Computed values

the study of doping limits (r2SCAN, against HSE06's band edges) gives Zn3BeO4 (space group Pmn21) a Fermi-level limit for hole doping, measured upward from the top of the valence band of 0.28 eV and an n-type doping limit below the CBM of -0.89 eV.